First-principles data

formula & symmetry & method & log10(TK in K) & fraction of time with no 4f electrons on Ce within the Kondo model [%] & average mixing strength of the 4f states from the Fermi energy down to 3 eV below it [meV] \\
\hline
CeNi4Hg & F-43m & PBEsol & 4.0 & 45 & 276 \\